Task: estimate the HSE06@PBE result for the Y2O3 (0001) surface (No. 167) (12.5 Å thick).
Answer: CBM depth below vacuum 0.96 eV
In experiments on Y2O3 (Ia-3), the electron affinity is 1.84 eV.

Q: What does DFT (PBE) give for the Zr2PtNi (010) surface (No. 11) (6.3 Å thick)?
A: The surface energy σ is 1.82 J/m2.